DFT results

formula & symmetry & system & functional & change in harmonic wavenumber upon deuteration at the defect's H site [1/cm] & harmonic H/D frequency ratio with the defect's H replaced by D \\
\hline
HfO2 & Pca21 & Ta on Hf's site next to interstitial H, charge 0, C1 symmetry, local vibrational mode: the highest of 3, mainly a stretch of Ta-H & DFT (r2SCAN) & -530.3 & 1.405 \\